[HISS] V_O–NH complex near the HfO2/Si(001) interface, 0.3 Å into the amorphous HfO2 from interface 1, the upper (001) face of Si against HfO2 (remark: one site in one model; the defect moves or rebonds away from this site; a nearby site is lower; the passivant doesn't stay bonded at the defect; includes a wider rearrangement of the stack; its depth differs with its charge; not checked against measurements): passivation energy with atoms taken from or released to N2 and H2 molecules, E_F at mid-gap of Si (negative exothermic) = -3.61 eV, passivation ΔE (exothermic negative) for reaction with NH3 giving off H2, Fermi level at gap center of silicon = -2.38 eV
[DFT (r2SCAN)] regular Si-Si bond with added NH near the interface of SiO2 on Si(001), 0.2 Å into the amorphous SiO2 from interface 2 (remark: one site in one model; a lower structure may be missing; not checked against measurements): passivation energy with atoms taken from or released to N2 and H2 molecules, E_F at mid-gap of Si (negative exothermic) = -1.19 eV, passivation ΔE (exothermic negative) for reaction with NH3 giving off H2, Fermi level at gap center of silicon = -0.20 eV